Calculated properties

An O atom (neighbours Ga at 1.85 Å (which has 4 O), Ga at 1.89 Å (4 O), Ga at 1.98 Å (3 O); 3.07 Å from the defect) at an O vacancy (charge 0; the missing O was bonded to 1 Ga and 3 Zn; nearest metals Zn at 1.6 Å, Ga at 1.6 Å, Zn at 1.8 Å, Ga at 3.0 Å and Zn at 3.0 Å) in amorphous Ga-Zn oxide (Ga:Zn = 1:1) was studied in r2SCAN ΔSCF (remark: not checked against measurements; a learned potential made the glass), where its core-level O 1s binding-energy shift (relative to its element's mean in the defect-free film) equals 0.35 eV. An O atom (bonded to 2 Ti at 2.22 to 2.26 Å, 2 Hf at 2.26 Å and 1 La at 2.44 Å; bonded to the added La; 1.6 Å into the orthorhombic Hf0.5Zr0.5O2 from the electrode's outer plane that the polarization points towards) at La on Ti's site (0.3 Å outside the electrode's outer plane that the polarization points towards) in a stack of orthorhombic Hf₀.₅Zr₀.₅O₂ capacitor with TiN(111) electrodes and an excess of 5.6 oxygen atoms per nm² was studied in PBEsol ΔSCF on r2SCAN geometries (remark: atoms' shifts narrowly missed their lab check; one small model of the interface; the oxide has a head-to-head domain wall; the shift's zero is unsure by a few tenths of an eV), where its core-level O 1s binding-energy shift (relative to the mean line 3 to 5.5 Å from the metal in the orthorhombic Hf0.5Zr0.5O2 without the defect) equals -0.58 eV, its initial-state part of the O 1s shift (relative to the mean line 3 to 5.5 Å from the metal in the orthorhombic Hf0.5Zr0.5O2 without the defect) equals 0.03 eV and its final-state (screening) part of the O 1s shift (relative to the mean line 3 to 5.5 Å from the metal in the orthorhombic Hf0.5Zr0.5O2 without the defect) equals -0.61 eV. An O atom (neighbours Ga at 1.92 Å (which has 5 O), In at 2.10 Å (5 O), In at 2.15 Å (6 O); 2.5 Å from the defect) at an O vacancy holding one H (charge -1; as H on metal; the missing O was bonded to 2 In and 1 Ga; nearest metals In at 2.0 Å, Ga at 2.2 Å, In at 2.3 Å, In at 3.4 Å and Ga at 3.6 Å) in amorphous In-Ga-Zn oxide (In:Ga:Zn = 3:1:1) was studied in HSE06 ΔSCF on r2SCAN geometries (remark: not checked against measurements; a learned potential made the glass; metals trap two of the electrons, and in HSE06 such forms are almost never as stable as charge +1; without the cell's charged background, about 0.2 eV higher per unit of positive charge), where its core-level O 1s binding-energy shift (relative to its element's mean in the defect-free film) equals 0.43 eV. Within r2SCAN ΔSCF on r2SCAN+rVV10 geometries, an O atom (bonded to O and 3 Hf of the surface) of adsorbed atomic O on surface-fluorinated (1̄11)-oriented monoclinic HfO₂ (fluorine areal density 18.3 nm⁻²) (adsorbate coverage of 0.76 per nm²) (remark: not checked against measurements; the surface is metastable, as it has a lower form; a bond of the surface opens; less sure, as electrons probably drifted into a level that the hole pulls down) is found to have a core-level O 1s binding-energy shift (relative to O bonded to 2 H in gaseous H2O) of 0.47 eV and a final-state (screening) part of the O 1s shift (relative to O bonded to 2 H in gaseous H2O) of -4.23 eV. An O atom (neighbours Zn at 1.93 Å (which has 4 O), Zn at 1.94 Å (4 O), Ga at 2.02 Å (5 O), In at 2.25 Å (6 O)) in a-In–Ga–Zn–O with cation ratio In:Ga:Zn = 5:1:6 (quenched structure 6, no defects) was studied in HSE06 ΔSCF on r2SCAN geometries (remark: not checked against measurements; a learned potential made the glass), where its core-level O 1s binding-energy shift (relative to its element's mean in the defect-free film) equals -0.17 eV. An O atom (in CH4AlO; bonded to H and Al, and to La of the surface; accepting 2 H bonds from O) of the adsorbed product of the step O-AlMe2* + H2O → O-AlMe(OH)* + CH4 (earlier: AlMe3 monomer binds at O-H and loses Me as CH4) on hydroxylated hexagonal La2O3(0001), with 10.0 OH per nm² (coverage 0.83 per nm²) was studied in PBEsol ΔSCF on r2SCAN+rVV10 geometries (remark: its lab check passed, but had no case like this; one of several forms of this termination; the surface is metastable, as it has a lower form; the substrate's O line converged slowly; the product may have lower forms; a little less sure, as it converged slowly), where its core-level O 1s binding-energy shift (relative to the substrate's own line) equals 3.57 eV. Within LAK ΔSCF on r2SCAN geometries, an O atom (neighbours Zn at 2.00 Å (which has 4 O), In at 2.12 Å (5 O), In at 2.17 Å (5 O), In at 2.42 Å (6 O); 2.68 Å from the defect) at an O vacancy (charge +2; the missing O was bonded to 2 In and 2 Zn; nearest metals Zn at 2.2 Å, Zn at 2.7 Å, In at 2.8 Å, In at 3.0 Å and Zn at 3.1 Å) in amorphous In-Zn-O with In:Zn = 1:2 (remark: not checked against measurements; a learned potential made the glass; without the cell's charged background, about 0.2 eV higher per unit of positive charge) is found to have a core-level O 1s binding-energy shift (relative to its element's mean in the defect-free film) of -0.06 eV. Within LAK ΔSCF on r2SCAN geometries, an O atom (neighbours Ga at 1.86 Å (which has 4 O), Ga at 1.92 Å (5 O), In at 2.03 Å (5 O); 2.39 Å from the defect) at interstitial H (charge -1; as H on metal; nearest metals Ga at 1.6 Å, Ga at 2.1 Å, In at 2.9 Å, Ga at 3.0 Å and Ga at 3.0 Å) in amorphous In-Ga-O with In:Ga = 1:5 (remark: not checked against measurements; a learned potential made the glass; usually not the lowest form at this charge; without the cell's charged background, about 0.2 eV higher per unit of positive charge) is found to have a core-level O 1s binding-energy shift (relative to its element's mean in the defect-free film) of -0.49 eV. An O atom (neighbours Ga at 1.81 Å (which has 4 O), Ga at 1.86 Å (5 O), Ga at 2.08 Å (4 O); 2.18 Å from the defect) at an O vacancy (charge 0; the missing O was bonded to 3 Ga; nearest metals Ga at 1.4 Å, Ga at 1.7 Å, Ga at 2.3 Å, Ga at 3.0 Å and Ga at 3.6 Å) in amorphous Ga2O3 was studied in HSE06 ΔSCF on r2SCAN geometries (remark: not checked against measurements; a learned potential made the glass), where its core-level O 1s binding-energy shift (relative to its element's mean in the defect-free film) equals -0.33 eV. An O atom (of a hydroxyl; neighbours Ga at 1.87 Å (which has 4 O), Ga at 2.03 Å (5 O); H at 0.971 Å; 0.97 Å from the defect) at interstitial H (charge -1; as a hydroxyl; nearest metals Ga at 2.4 Å, Ga at 2.6 Å, Ga at 2.8 Å, Ga at 2.9 Å and Ga at 3.1 Å) in amorphous Ga-Zn-O with Ga:Zn = 2:1 was studied in LAK ΔSCF on r2SCAN geometries (remark: a learned potential made the glass; metals trap two of the electrons; without the cell's charged background, about 0.2 eV higher per unit of positive charge), where its core-level O 1s binding-energy shift (relative to its element's mean in the defect-free film) equals 1.75 eV. Within HSE06 ΔSCF, an O atom (bonded to 1 Si at 1.80 Å and 2 Al at 1.84 to 1.95 Å; 1.8 Å from the defect's centre; 1.6 Å into the amorphous Al2O3 from the interface) at a Si dangling bond (backed by two Si and one O) (charge +1; 0.1 Å into the Si from the interface) in a stack of Al₂O₃/Si(001) (remark: atoms' shifts narrowly missed their lab check; one small model of the interface) is found to have a core-level O 1s binding-energy shift (relative to the mean line inside the amorphous Al2O3 without the defect) of 1.16 eV. An O atom (bonded to 2 Ga at 1.83 Å with an angle of 139°; 2.9 Å from the defect's centre; 3.0 Å into the amorphous InGaZnO4 from the interface) at an O vacancy with 2 N in place of 2 O beside it (charge 0; 1.0 Å into the amorphous InGaZnO4 from the interface) in a stack of amorphous SiO₂ film on amorphous InGaZnO₄ was studied in r2SCAN ΔSCF on HSE06 geometries (remark: atoms' shifts narrowly missed their lab check; one small model of the interface; includes a wider rearrangement of the stack), where its core-level O 1s binding-energy shift (relative to the mean line inside the amorphous InGaZnO4 without the defect) equals -0.27 eV. An O atom (neighbours Ga at 1.87 Å (which has 4 O), Zn at 1.89 Å (4 O), In at 2.15 Å (6 O), In at 2.20 Å (6 O); 3.97 Å from the defect) at an O vacancy (charge 0; the missing O was bonded to 1 In and 2 Ga; nearest metals In at 1.3 Å, Ga at 1.8 Å, Ga at 2.4 Å, In at 3.3 Å and Zn at 3.5 Å) in a-In–Ga–Zn–O with cation ratio In:Ga:Zn = 2:3:1 was studied in LAK ΔSCF on r2SCAN geometries (remark: not checked against measurements; a learned potential made the glass), where its core-level O 1s binding-energy shift (relative to its element's mean in the defect-free film) equals 0.30 eV. An O atom (neighbours Ga at 1.87 Å (which has 4 O), Ga at 1.91 Å (4 O), Ga at 2.01 Å (5 O), Zn at 2.37 Å (4 O); 2.94 Å from the defect) at an O vacancy (charge 0; the missing O was bonded to 1 Ga and 2 Zn; nearest metals Ga at 1.5 Å, Zn at 1.5 Å, Zn at 1.9 Å, Ga at 3.0 Å and Zn at 3.3 Å) in amorphous Ga-Zn-O with Ga:Zn = 1:2 was studied in LAK ΔSCF on r2SCAN geometries (remark: not checked against measurements; a learned potential made the glass), where its core-level O 1s binding-energy shift (relative to its element's mean in the defect-free film) equals 0.66 eV. The O atom (of those within 4 Å) whose 1s level changes most at interstitial H (charge -1) in a-In–Ga–Zn–O with cation ratio In:Ga:Zn = 1:3:2 was studied in HSE06 ΔSCF on r2SCAN geometries (remark: not checked against measurements; a learned potential made the glass; without the cell's charged background, about 0.2 eV higher per unit of positive charge; some sites aren't minima in HSE06; some sites include a lasting rearrangement of the glass; most sites probably have a lower form), where its core-level O 1s binding-energy shift (relative to its element's mean in the defect-free film, mean over the 6 sites where it's bonded to 1 In, 1 Ga and 1 Zn) equals -0.75 eV and its core-level O 1s binding-energy shift (relative to its element's mean in the defect-free film, mean over the 4 sites where it's bonded to 1 In, 1 Ga and 2 Zn) equals -0.51 eV. An O atom (bonded to 2 Si at 1.66 to 1.67 Å with an angle of 142°; 1.7 Å from the defect's centre; 0.1 Å into the amorphous HfO2 from the interface) at a Si dangling bond (backed by two Si and one O) (charge 0; spin moment 1 μB; 0.5 Å into the Si from the interface) in a stack of HfO₂/Si(001) was studied in PBEsol ΔSCF on HSE06 geometries (remark: atoms' shifts narrowly missed their lab check; one small model of the interface; the mean of any spin-split line), where its core-level O 1s binding-energy shift (relative to the same atom without the defect) equals -0.09 eV.